Computed values

CaNbSbO6 (Cm) was studied in r2SCAN meta-GGA (remark: doubtful), where its direction-averaged hole mass m_h (harmonic mean) equals 3.319 mₑ.
Within BEEF-vdW, KrH2 (P42/mnm) (remark: doubtful) is found to have a direction-averaged hole mass m_h (harmonic mean) of 5.532 mₑ.